Relaxed structures from a DFT study of these cases:
- N on Si's site with added H near the interface of nitrided SiO2 on Si(001)
- N on Si's site near the interface of nitrided SiO2 on Si(001)

They can include metastable forms and reference structures, such as a clean host or a free molecule. Learned potentials proposed many of the starting structures, and made any amorphous part.

A periodic cell (H5N10O79Si168, charge -2, net moment 1 μB), relaxed in r2SCAN:
262
Lattice="12.1738 0 0 0 12.1738 0 0.1774 0.0424 29.7856" pbc="T T T"
O 0.742 5.766 0.141
O 4.864 9.883 0.157
O 7.222 2.593 0.289
Si 10.699 11.738 0.326
Si 1.624 0.293 0.375
Si 8.767 3.062 0.549
O 1.292 3.4 0.623
Si 4.032 5.394 0.563
Si 10.783 7.893 0.611
Si 6.365 10.4 0.598
Si 5.791 1.919 0.674
Si 8.506 6.991 0.713
Si 3.421 9.296 0.711
Si 0.073 6.342 1.574
Si 9.79 1.273 1.732
Si 1.408 2.216 1.754
Si 10.93 9.894 1.814
Si 4.853 3.671 1.904
Si 8.607 4.971 1.892
Si 3.751 7.31 1.874
Si 7.343 8.651 1.869
Si 6.101 0.05 2.018
Si 2.413 10.938 1.971
Si 11.633 1.86 3.107
Si 10.548 5.454 3.107
Si 1.834 6.773 3.13
Si 8.022 0.634 3.229
Si 6.73 4.336 3.206
Si 5.555 7.938 3.237
Si 9.144 9.295 3.243
Si 3.071 2.986 3.254
Si 0.579 10.323 3.256
Si 4.23 11.654 3.309
Si 12.182 0.047 4.545
Si 11.035 3.662 4.539
Si 2.415 4.898 4.495
Si 9.833 7.342 4.461
Si 7.363 2.49 4.551
Si 6.129 6.121 4.604
Si 1.231 8.522 4.594
Si 4.883 9.771 4.58
Si 3.681 1.262 4.695
Si 8.554 11.036 4.67
Si 9.183 3.102 5.918
Si 0.641 4.298 5.924
Si 4.25 5.504 5.894
Si 7.997 6.733 5.889
Si 11.581 7.937 5.933
Si 3.063 9.151 5.939
Si 1.811 0.649 5.961
Si 5.55 1.877 5.965
Si 6.699 10.394 5.963
Si 10.394 11.636 5.981
Si 6.106 0.041 7.331
Si 9.758 1.291 7.323
Si 1.231 2.492 7.31
Si 4.886 3.704 7.297
Si 8.567 4.925 7.299
Si 12.188 6.116 7.296
Si 3.653 7.313 7.292
Si 7.337 8.539 7.278
Si 10.993 9.774 7.299
Si 2.441 10.985 7.289
Si 5.489 7.921 8.642
Si 9.156 9.156 8.645
Si 7.925 0.664 8.687
Si 11.583 1.903 8.679
Si 3.058 3.094 8.67
Si 6.708 4.327 8.661
Si 10.379 5.539 8.68
Si 1.833 6.719 8.674
Si 0.641 10.376 8.667
Si 4.256 11.604 8.659
Si 12.203 0.05 10.001
Si 3.633 1.253 10.018
Si 7.285 2.498 10.046
Si 10.992 3.729 10.043
Si 1.218 8.55 10.033
Si 4.829 9.747 9.995
Si 8.544 10.975 9.994
Si 2.458 4.911 10.066
Si 6.088 6.13 10.062
Si 9.767 7.362 10.058
Si 6.679 10.357 11.294
Si 10.38 11.594 11.332
Si 1.828 0.645 11.408
Si 5.41 1.905 11.401
Si 9.144 3.129 11.359
Si 0.629 4.325 11.437
Si 7.928 6.734 11.406
Si 11.594 7.977 11.435
Si 3.024 9.115 11.42
Si 4.26 5.559 11.471
Si 9.784 1.27 12.626
Si 6.04 12.172 12.622
Si 7.258 8.577 12.717
Si 1.251 2.473 12.778
Si 8.569 4.918 12.781
Si 0.097 6.176 12.8
Si 10.973 9.838 12.785
Si 2.357 10.939 12.754
Si 4.801 3.716 12.852
Si 3.577 7.343 12.898
Si 7.893 0.703 13.851
Si 9.043 9.329 14.028
Si 4.26 11.45 13.996
Si 11.592 1.776 14.053
Si 6.722 4.257 14.12
Si 10.39 5.687 14.113
Si 5.493 7.958 14.17
Si 2.962 3.106 14.282
Si 0.587 10.389 14.27
Si 1.858 6.522 14.359
Si 3.77 1.122 15.268
Si 9.61 7.49 15.28
Si 8.458 11.185 15.296
Si 7.372 2.373 15.376
N 10.789 4.888 15.527
Si 6.003 6.014 15.463
Si 1.134 8.467 15.549
Si 12.204 0.119 15.623
Si 4.903 9.813 15.574
Si 11.067 3.288 15.721
Si 2.277 4.091 16.478
Si 5.704 1.259 16.588
Si 9.299 2.265 16.735
Si 7.811 6.949 16.653
Si 6.559 11.2 16.702
Si 10.07 12.128 16.713
Si 2.016 0.976 16.753
Si 4.043 5.692 16.809
Si 11.28 8.116 16.769
Si 3.104 8.803 16.827
H 10.83 9.525 16.929
O 7.113 8.446 17.017
O 3.572 7.255 17.089
O 2.025 2.57 17.218
O 1.204 4.902 17.522
H 5.466 1.833 17.943
O 2.365 12.18 18.049
O 8.871 3.151 18.105
O 4.511 5.296 18.346
N 9.923 11.274 18.259
O 0.428 10.498 18.369
N 7.145 10.756 18.367
Si 7.002 9.049 18.523
N 2.993 9.467 18.473
Si 1.964 10.808 18.815
Si 8.405 6.623 18.93
Si 0.959 5.161 19.107
Si 11.188 7.415 19.073
O 5.556 8.672 19.109
Si 8.441 11.6 19.113
Si 11.197 10.522 19.173
O 8.148 1.022 19.366
O 0.459 6.701 19.375
O 8.135 8.217 19.363
Si 8.325 2.632 19.526
O 7.188 5.758 19.545
N 9.965 6.154 19.547
Si 4.048 8.731 19.649
O 11.916 4.26 19.757
Si 3.858 5.62 19.787
O 2.371 4.957 19.91
O 6.879 3.225 20.011
N 11.014 8.938 20.005
O 3.67 7.209 20.078
Si 10.487 4.701 20.443
O 1.957 11.048 20.424
O 11.328 11.638 20.375
Si 6.554 4.714 20.583
O 8.742 11.072 20.632
N 9.454 3.237 20.722
O 4.963 4.952 20.794
O 4.055 9.661 20.993
Si 10.083 11.602 21.408
Si 2.916 10.609 21.639
Si 10.785 8.943 21.734
O 7.386 5 21.961
O 10.781 5.217 21.985
O 9.837 0.831 22.09
Si 9.367 2.362 22.243
O 9.49 8.11 22.246
O 3.474 11.976 22.307
O 10.509 10.417 22.402
O 12.095 8.434 22.561
O 2.181 9.749 22.787
O 7.904 2.241 23
O 5.865 0.543 23.054
O 10.448 2.976 23.264
Si 11.091 4.448 23.372
Si 7.086 5.652 23.398
Si 4.335 0.335 23.547
O 5.489 5.56 23.497
O 0.512 4.358 23.573
O 7.492 7.211 23.585
Si 0.964 9.103 23.602
Si 8.803 8.166 23.72
Si 7.025 1.248 23.947
O 2.937 5.263 24.032
O 3.88 1.778 24.169
O 8.423 9.655 24.281
O 7.935 0.075 24.54
O 7.803 4.766 24.553
O 1.456 7.917 24.59
O 0.36 10.253 24.559
Si 1.611 4.631 24.707
O 10.399 5.085 24.696
Si 4.413 5.444 24.66
H 9.725 7.581 24.687
O 4.219 11.399 24.727
Si 8.748 11.002 25.135
O 10.304 11.459 25.088
O 6.228 1.975 25.209
Si 4.67 2.465 25.439
O 4.701 4.087 25.502
O 4.549 6.795 25.539
O 1.932 3.301 25.557
Si 9.075 4.675 25.553
Si 11.681 10.927 25.734
O 1.061 5.641 25.82
Si 0.922 7.221 25.947
O 5.417 9.393 25.896
Si 4.397 10.647 26.129
O 9.192 3.197 26.213
O 11.536 7.469 26.248
Si 5.321 7.868 26.477
O 0.376 12.074 26.468
O 3.014 9.977 26.675
O 8.362 10.785 26.692
O 8.868 5.719 26.755
O 6.799 7.346 26.792
N 3.815 2.051 26.906
O 11.297 9.912 26.926
Si 2.33 2.939 27.084
O 1.769 7.73 27.216
O 4.862 11.74 27.249
O 9.251 8.245 27.281
Si 10.852 8.434 27.343
O 10.836 1.517 27.485
Si 8.225 7.01 27.456
Si 9.44 2.308 27.557
H 7.3 1.402 27.733
O 1.194 2.019 27.731
Si 2.91 8.727 27.718
Si 12.274 0.851 27.757
N 8.263 1.093 27.787
O 4.358 7.979 27.781
Si 4.228 0.84 28.053
O 2.356 4.258 28.052
Si 8.447 11.592 28.097
O 9.536 3.342 28.82
O 11.388 8.113 28.817
O 9.864 11.364 28.876
O 2.96 0.414 28.972
O 5.366 1.466 29.014
O 8.012 6.727 29.019
O 7.292 10.925 29.017
H 5.107 5.633 29.178
O 2.578 9.201 29.212
N 0.224 0.11 29.337
Si 2.095 4.706 29.613

A periodic cell (H5N10O79Si168, charge -1), relaxed in r2SCAN:
262
Lattice="12.1738 0 0 0 12.1738 0 0.1774 0.0424 29.7856" pbc="T T T"
O 0.747 5.754 0.154
O 4.873 9.86 0.159
O 7.232 2.561 0.315
Si 10.703 11.728 0.326
Si 1.631 0.275 0.379
Si 8.772 3.048 0.558
Si 4.039 5.37 0.579
Si 10.789 7.871 0.605
Si 6.371 10.389 0.6
Si 5.797 1.896 0.692
O 1.294 3.392 0.651
Si 8.512 6.97 0.709
Si 3.429 9.274 0.706
Si 0.074 6.323 1.584
Si 9.798 1.254 1.74
Si 1.417 2.192 1.762
Si 10.937 9.871 1.809
Si 4.857 3.645 1.92
Si 8.608 4.953 1.899
Si 3.755 7.289 1.879
Si 7.35 8.63 1.864
Si 6.101 0.022 2.034
Si 2.418 10.912 1.973
Si 11.643 1.821 3.118
Si 10.553 5.42 3.108
Si 1.839 6.742 3.138
Si 8.03 0.599 3.233
Si 6.736 4.304 3.215
Si 5.564 7.91 3.235
Si 9.155 9.262 3.239
Si 3.078 2.95 3.268
Si 0.588 10.284 3.257
Si 4.232 11.617 3.32
Si 11.038 3.625 4.54
Si 2.418 4.863 4.499
Si 9.839 7.305 4.456
Si 7.363 2.449 4.553
Si 6.133 6.09 4.605
Si 1.239 8.484 4.606
Si 4.89 9.733 4.587
Si 12.191 12.175 4.553
Si 3.679 1.219 4.709
Si 8.566 10.996 4.671
Si 9.185 3.053 5.911
Si 0.645 4.253 5.927
Si 4.255 5.468 5.893
Si 8.006 6.692 5.883
Si 11.582 7.889 5.934
Si 1.815 0.592 5.98
Si 5.552 1.832 5.971
Si 3.079 9.1 5.952
Si 6.711 10.349 5.963
Si 10.406 11.583 5.988
Si 9.767 1.244 7.316
Si 1.229 2.444 7.315
Si 4.884 3.667 7.292
Si 8.566 4.876 7.285
Si 12.193 6.068 7.297
Si 3.675 7.263 7.312
Si 7.345 8.49 7.279
Si 10.988 9.712 7.31
Si 2.445 10.92 7.31
Si 6.113 12.164 7.33
Si 6.707 4.29 8.649
Si 7.938 0.614 8.674
Si 11.584 1.846 8.684
Si 3.06 3.046 8.667
Si 10.377 5.47 8.665
Si 1.842 6.665 8.675
Si 5.522 7.861 8.668
Si 9.148 9.098 8.661
Si 0.638 10.286 8.681
Si 4.272 11.536 8.666
Si 3.649 1.2 9.996
Si 7.3 2.46 10.007
Si 9.75 7.272 10.046
Si 4.853 9.68 10.019
Si 8.522 10.927 9.998
Si 12.188 12.141 9.98
Si 10.996 3.679 10.05
Si 2.463 4.865 10.068
Si 6.125 6.068 10.101
Si 1.217 8.457 10.07
Si 1.832 0.554 11.344
Si 6.678 10.32 11.344
Si 10.368 11.506 11.321
Si 5.447 1.854 11.353
Si 9.137 3.077 11.351
Si 0.648 4.255 11.446
Si 11.56 7.833 11.436
Si 3.036 9.061 11.437
Si 4.265 5.508 11.472
Si 7.98 6.635 11.476
Si 9.738 1.196 12.577
Si 6 12.162 12.649
Si 1.24 2.353 12.711
Si 7.301 8.515 12.731
Si 10.935 9.697 12.73
Si 2.37 10.903 12.741
Si 4.86 3.653 12.79
Si 8.652 4.802 12.893
Si 12.168 6.035 12.872
Si 3.635 7.305 12.924
Si 7.89 0.614 13.85
Si 11.55 1.671 13.961
Si 3.052 2.893 14.126
Si 6.725 4.223 14.137
Si 9.111 9.113 14.086
Si 0.539 10.301 14.13
Si 4.185 11.556 14.053
Si 5.533 7.98 14.191
Si 1.72 6.785 14.302
Si 10.547 5.199 14.382
O 2.454 3.902 15.279
Si 8.46 11.065 15.288
Si 7.371 2.326 15.354
Si 9.78 7.216 15.359
Si 12.062 12.089 15.432
Si 3.596 1.127 15.498
Si 6.143 6.066 15.473
Si 4.938 9.905 15.515
Si 1.142 8.625 15.634
Si 11.395 3.039 15.829
Si 2.217 5.292 16.068
Si 5.685 1.263 16.616
Si 1.451 1.097 16.689
Si 9.334 2.335 16.675
Si 7.905 6.983 16.71
Si 6.575 11.225 16.682
Si 10.028 12.105 16.668
N 0.484 2.48 16.809
Si 4.24 6.059 16.842
Si 11.301 8.171 16.828
Si 3.171 9.069 16.824
H 10.69 9.526 16.853
O 7.194 8.486 17.02
O 3.834 7.613 17.177
O 1.219 5.271 17.415
H 5.577 1.809 17.997
O 1.987 0.263 18.058
O 8.909 3.2 18.057
O 4.545 5.426 18.315
N 7.151 10.816 18.347
N 9.916 11.321 18.252
N 3.022 9.741 18.443
O 0.387 10.464 18.401
Si 7.018 9.114 18.522
Si 1.876 11.002 18.813
Si 0.974 5.322 19.042
Si 8.417 6.705 18.988
Si 11.188 7.513 19.14
O 5.56 8.786 19.103
Si 8.435 11.671 19.099
Si 11.164 10.576 19.203
O 8.152 1.097 19.325
O 0.472 6.831 19.441
O 8.136 8.297 19.395
Si 8.343 2.706 19.488
O 11.933 4.373 19.626
O 7.183 5.855 19.568
N 9.979 6.233 19.575
Si 4.037 8.883 19.606
O 2.389 5.055 19.809
Si 3.866 5.749 19.753
O 6.895 3.314 19.957
O 3.639 7.343 20.003
N 10.96 9.01 20.049
Si 10.53 4.755 20.414
O 1.926 11.198 20.425
O 11.302 11.697 20.39
Si 6.55 4.783 20.577
O 8.716 11.145 20.619
N 9.473 3.303 20.689
O 4.955 5.058 20.76
O 4.019 9.77 20.973
Si 10.051 11.663 21.416
Si 2.875 10.704 21.632
Si 10.733 9.002 21.777
O 7.384 5.031 21.956
O 10.868 5.236 21.952
O 9.81 0.899 22.075
Si 9.346 2.429 22.224
O 9.447 8.151 22.274
O 3.447 12.045 22.333
O 10.451 10.482 22.423
O 12.046 8.486 22.582
O 2.129 9.809 22.746
O 7.882 2.295 22.976
O 5.861 0.58 23.062
O 10.425 3.029 23.249
Si 11.119 4.475 23.36
Si 7.083 5.661 23.407
O 5.491 5.511 23.504
Si 4.333 0.372 23.567
O 0.533 4.337 23.578
O 7.447 7.231 23.595
Si 0.948 9.143 23.599
Si 8.751 8.195 23.747
Si 7.027 1.291 23.942
O 2.947 5.258 24.047
O 3.888 1.812 24.2
O 8.38 9.689 24.291
O 7.956 0.125 24.525
O 7.835 4.785 24.545
O 1.459 7.943 24.562
O 0.358 10.279 24.578
Si 1.618 4.63 24.721
O 10.423 5.129 24.674
Si 4.421 5.445 24.676
H 9.668 7.605 24.715
O 4.226 11.419 24.731
Si 8.732 11.034 25.141
O 10.295 11.462 25.113
O 6.244 2.01 25.218
Si 4.684 2.488 25.47
Si 9.109 4.702 25.543
O 4.574 6.817 25.514
O 1.93 3.309 25.586
O 4.702 4.11 25.554
O 1.054 5.663 25.804
Si 11.677 10.943 25.757
Si 0.923 7.245 25.921
O 5.429 9.408 25.893
Si 4.408 10.66 26.13
O 9.233 3.228 26.212
O 11.538 7.505 26.224
Si 5.337 7.882 26.468
O 0.374 12.095 26.478
O 8.899 5.748 26.742
O 3.027 9.991 26.679
O 8.332 10.812 26.693
O 6.814 7.36 26.791
N 3.826 2.058 26.931
O 11.31 9.931 26.958
Si 2.34 2.942 27.107
O 1.774 7.746 27.19
O 9.259 8.268 27.301
Si 10.863 8.445 27.347
O 4.879 11.747 27.252
O 10.851 1.542 27.513
Si 8.24 7.024 27.456
Si 9.454 2.331 27.558
H 7.311 1.423 27.687
Si 2.919 8.73 27.707
Si 12.281 0.861 27.775
N 8.272 1.116 27.776
O 1.214 2.016 27.765
O 4.366 7.979 27.768
Si 4.235 0.835 28.066
O 2.358 4.261 28.072
Si 8.443 11.614 28.099
O 9.529 3.356 28.831
O 11.404 8.086 28.814
O 9.861 11.379 28.876
O 2.969 0.39 28.981
O 5.37 1.45 29.037
O 8.022 6.712 29.014
O 7.295 10.946 29.031
H 5.116 5.606 29.196
O 2.586 9.183 29.209
N 0.229 0.1 29.347
Si 2.099 4.693 29.633

A periodic cell (H5N10O79Si168, charge -1), relaxed in r2SCAN:
262
Lattice="12.1738 0 0 0 12.1738 0 0.1774 0.0424 29.7856" pbc="T T T"
O 0.74 5.742 0.144
O 4.87 9.835 0.167
O 7.223 2.57 0.317
Si 10.703 11.706 0.334
Si 1.627 0.269 0.379
Si 8.769 3.031 0.576
O 1.291 3.38 0.642
Si 4.032 5.359 0.566
Si 10.773 7.859 0.596
Si 6.368 10.355 0.61
Si 5.789 1.896 0.687
Si 8.492 6.976 0.727
Si 3.423 9.261 0.718
Si 0.067 6.314 1.572
Si 9.793 1.236 1.746
Si 1.412 2.186 1.76
Si 10.936 9.855 1.809
Si 4.852 3.642 1.919
Si 8.601 4.946 1.899
Si 3.75 7.272 1.877
Si 7.345 8.622 1.9
Si 6.104 0.014 2.016
Si 2.421 10.909 1.97
Si 11.641 1.818 3.114
Si 10.546 5.419 3.107
Si 1.832 6.731 3.13
Si 8.025 0.591 3.234
Si 6.732 4.296 3.22
Si 5.552 7.894 3.244
Si 9.158 9.259 3.249
Si 0.589 10.279 3.244
Si 3.075 2.947 3.265
Si 4.237 11.616 3.309
Si 11.036 3.622 4.538
Si 2.415 4.858 4.499
Si 9.837 7.303 4.462
Si 0.029 12.171 4.537
Si 7.363 2.44 4.56
Si 6.131 6.082 4.614
Si 1.234 8.481 4.588
Si 4.885 9.73 4.574
Si 3.69 1.218 4.7
Si 8.566 10.995 4.671
Si 9.189 3.05 5.916
Si 0.644 4.249 5.926
Si 4.253 5.458 5.896
Si 8.004 6.696 5.891
Si 11.587 7.891 5.927
Si 3.067 9.105 5.928
Si 6.705 10.345 5.949
Si 1.827 0.593 5.964
Si 5.554 1.816 5.982
Si 10.421 11.58 5.965
Si 9.784 1.224 7.298
Si 1.24 2.436 7.306
Si 4.89 3.656 7.296
Si 8.57 4.88 7.288
Si 12.196 6.074 7.288
Si 3.659 7.274 7.283
Si 7.339 8.506 7.277
Si 11.005 9.722 7.297
Si 2.458 10.925 7.292
Si 6.109 12.135 7.341
Si 7.962 0.58 8.649
Si 5.49 7.882 8.638
Si 9.157 9.13 8.639
Si 11.594 1.83 8.668
Si 3.069 3.027 8.666
Si 6.716 4.283 8.651
Si 10.383 5.493 8.663
Si 1.845 6.67 8.661
Si 0.659 10.315 8.662
Si 4.267 11.499 8.688
Si 3.67 1.176 9.998
Si 7.336 2.417 9.964
Si 11.005 3.672 10.007
Si 2.475 4.864 10.042
Si 6.073 6.095 10.043
Si 9.739 7.321 10.023
Si 1.244 8.491 10.034
Si 8.555 10.93 10.027
Si 12.228 12.155 9.997
Si 4.832 9.641 10.077
Si 5.508 1.804 11.309
Si 9.154 3.076 11.308
Si 1.867 0.565 11.383
Si 0.653 4.235 11.389
Si 7.897 6.723 11.383
Si 11.561 7.976 11.368
Si 6.7 10.292 11.356
Si 10.408 11.564 11.355
Si 4.277 5.461 11.464
Si 3.005 8.957 11.525
Si 9.863 1.284 12.626
Si 12.066 6.095 12.641
Si 6.09 12.143 12.643
Si 1.411 2.43 12.736
Si 4.902 3.571 12.714
Si 8.433 4.849 12.685
Si 7.242 8.502 12.796
Si 10.963 9.776 12.794
Si 2.41 10.876 12.767
Si 3.485 7.084 13.039
Si 7.984 0.684 13.838
Si 11.712 1.878 14.009
Si 10.24 5.497 13.964
Si 4.286 11.475 14.036
Si 6.687 4.211 14.106
Si 9.094 9.19 14.118
Si 3.154 3.174 14.168
Si 5.435 7.86 14.248
Si 0.604 10.335 14.233
Si 1.336 6.329 14.437
Si 11.397 3.915 15.21
Si 3.894 1.232 15.253
Si 7.59 2.43 15.344
Si 8.581 11.189 15.305
N 0.792 4.847 15.403
Si 9.658 7.272 15.373
Si 0.115 0.143 15.53
Si 5.958 5.921 15.551
Si 1.076 8.428 15.64
Si 4.928 9.813 15.578
Si 5.877 1.319 16.556
Si 9.661 2.641 16.628
Si 1.919 4.291 16.63
Si 10.216 0.118 16.67
Si 2.05 1.06 16.664
Si 7.786 6.902 16.733
Si 6.644 11.234 16.65
Si 3.122 8.814 16.834
Si 3.937 5.657 16.888
Si 11.257 8.084 16.886
O 1.768 2.663 17.02
O 7.17 8.449 17.013
H 10.656 9.445 16.994
O 3.566 7.254 17.086
H 5.612 1.847 17.924
O 2.365 0.096 17.985
O 1.197 4.939 17.991
O 9.133 3.319 18.081
N 10.025 11.439 18.217
O 0.459 10.546 18.345
N 7.246 10.831 18.308
O 4.313 5.205 18.423
Si 7.066 9.136 18.496
N 3.017 9.522 18.455
Si 1.999 10.89 18.774
Si 8.418 6.72 19.021
Si 8.518 11.729 19.04
O 5.604 8.813 19.074
O 8.229 1.164 19.215
Si 11.204 7.493 19.212
Si 11.244 10.633 19.175
Si 8.448 2.763 19.448
O 8.202 8.336 19.356
Si 0.976 5.286 19.534
Si 4.103 8.818 19.638
O 7.15 5.976 19.681
N 9.967 6.237 19.662
O 0.454 6.834 19.676
O 6.982 3.386 19.834
Si 3.87 5.667 19.914
N 11.003 9.063 20.02
O 3.786 7.282 20.059
O 11.939 4.385 20.152
O 2.392 5.111 20.314
O 2 11.144 20.376
O 11.384 11.732 20.386
Si 6.604 4.777 20.596
Si 10.439 4.82 20.64
O 8.786 11.222 20.566
N 9.456 3.323 20.764
O 5.016 4.972 20.836
O 4.072 9.739 20.981
Si 10.114 11.71 21.392
Si 2.911 10.668 21.62
Si 10.749 9.049 21.748
O 7.422 4.951 21.994
O 9.863 0.927 22.081
O 10.597 5.347 22.194
O 9.44 8.215 22.208
Si 9.335 2.43 22.277
O 3.45 12.02 22.322
O 10.481 10.524 22.403
O 12.038 8.497 22.571
O 2.14 9.778 22.72
O 7.869 2.249 23.003
O 5.852 0.542 23.075
O 10.387 3.038 23.329
Si 7.113 5.631 23.422
Si 11.041 4.498 23.501
O 5.517 5.53 23.517
Si 4.319 0.356 23.566
O 0.474 4.406 23.593
O 7.507 7.196 23.57
Si 0.951 9.138 23.585
Si 8.796 8.18 23.704
Si 7.012 1.249 23.967
O 2.95 5.225 24.002
O 3.877 1.804 24.181
O 8.411 9.653 24.297
O 7.936 0.082 24.549
O 7.839 4.761 24.578
H 9.756 7.577 24.622
O 1.451 7.939 24.553
O 0.374 10.283 24.56
Si 1.615 4.636 24.702
Si 4.413 5.435 24.657
O 4.189 11.414 24.737
O 10.427 5.062 24.887
Si 8.743 11.002 25.146
O 10.3 11.455 25.1
O 6.221 1.977 25.231
Si 4.665 2.475 25.459
O 4.694 4.098 25.533
O 4.526 6.807 25.508
O 1.905 3.3 25.559
Si 9.051 4.644 25.647
Si 11.677 10.921 25.744
O 1.125 5.671 25.819
Si 0.927 7.244 25.92
O 5.395 9.399 25.887
Si 4.389 10.661 26.137
O 11.533 7.457 26.212
O 9.135 3.15 26.262
Si 5.296 7.872 26.46
O 0.374 12.056 26.489
O 3.008 10.008 26.702
O 8.358 10.771 26.699
O 6.773 7.345 26.777
N 3.8 2.05 26.915
O 8.79 5.663 26.855
O 11.286 9.886 26.917
Si 2.31 2.932 27.084
O 1.736 7.781 27.198
O 9.239 8.207 27.248
Si 10.84 8.403 27.319
O 4.875 11.75 27.251
O 10.821 1.481 27.503
Si 8.181 7.009 27.477
Si 9.423 2.265 27.598
O 1.179 2.01 27.74
Si 2.896 8.742 27.72
Si 12.267 0.834 27.773
N 8.25 1.053 27.844
H 7.286 1.36 27.786
O 4.333 7.972 27.764
Si 4.223 0.84 28.058
O 2.34 4.245 28.058
Si 8.447 11.551 28.118
O 11.362 8.068 28.798
O 9.545 3.306 28.853
O 9.868 11.322 28.89
O 2.959 0.399 28.975
O 5.359 1.464 29.024
O 7.949 6.787 29.047
O 7.299 10.858 29.028
H 5.111 5.598 29.184
O 2.572 9.179 29.227
N 0.225 0.088 29.35
Si 2.091 4.68 29.62
